Simulation summary

When HfCoNiIn (F-43m) is calculated with r2SCAN, the formation energy from the elements is -0.4 eV atom⁻¹.
When Ag2Au3Ge (P2_1/m) is calculated with r2SCAN, the formation energy from the elements is 0.0 eV atom⁻¹.
When TlMnH2Cl8 (C2/m) is calculated with r2SCAN+U+rVV10, the formation energy from the elements is -0.9 eV atom⁻¹.
We ran r2SCAN on MgMnPdPt (I-4m2) and found that its formation energy from the elements is -0.7 eV atom⁻¹.
We ran r2SCAN on Mg2Ta2FeCoIr2 (P-4m2) and found that its formation energy from the elements is -0.4 eV atom⁻¹.
When methylammonium hexafluorosilicate (C2H12F6N2Si) (C2/c) is calculated with r2SCAN+rVV10, the formation energy from the elements is -1.3 eV atom⁻¹.
When CaPd2As2 (P4/mmm) is calculated with r2SCAN, the formation energy from the elements is -0.8 eV atom⁻¹.
We ran r2SCAN on La3Al4 (Immm) and found that its formation energy from the elements is -0.4 eV atom⁻¹.
When Rb2KCeBr6 (P2_1/c) is calculated with r2SCAN+U, the formation energy from the elements is -2.1 eV atom⁻¹.
We ran r2SCAN on Zr2Mn4P3 (P-62m) and found that its formation energy from the elements is -0.9 eV atom⁻¹.
When Cs2FeVS4 (Fddd) is calculated with r2SCAN+rVV10, the formation energy from the elements is -1.3 eV atom⁻¹.
When Y5Ru4Sn (P4/mmm) is calculated with r2SCAN, the formation energy from the elements is -0.4 eV atom⁻¹.
We ran r2SCAN on YSn2Ge (P4/mmm) and found that its formation energy from the elements is -0.4 eV atom⁻¹.
When K2BaO2 (P-3m1) is calculated with r2SCAN+rVV10, the formation energy from the elements is -1.8 eV atom⁻¹.
When LaPd2In4 (Pnma) is calculated with r2SCAN, the formation energy from the elements is -0.7 eV atom⁻¹.
When NaMn2MoF8 (Cmmm) is calculated with r2SCAN+U, the formation energy from the elements is -2.9 eV atom⁻¹.
When Cs3Pm3PaS8 (R-3m) is calculated with r2SCAN+rVV10, the formation energy from the elements is -2.1 eV atom⁻¹.
When BaCaHgSb2 (Cmc21) is calculated with r2SCAN+rVV10, the formation energy from the elements is -1.0 eV atom⁻¹.
We ran r2SCAN on Ni8Ge2P (Immm) and found that its formation energy from the elements is -0.3 eV atom⁻¹.
We ran r2SCAN on Mg3Ag (P63cm) and found that its formation energy from the elements is -0.1 eV atom⁻¹.
We ran r2SCAN on Na6O(AsO4)Cl (F-43m) and found that its formation energy from the elements is -1.8 eV atom⁻¹.
We ran r2SCAN on Sc5Co2In2Ga (P4/mbm) and found that its formation energy from the elements is -0.4 eV atom⁻¹.
We ran r2SCAN on Mg6AgGa5 (Cmmm) and found that its formation energy from the elements is -0.1 eV atom⁻¹.
We ran r2SCAN on NiPt5Cu6 (Immm) and found that its formation energy from the elements is -0.1 eV atom⁻¹.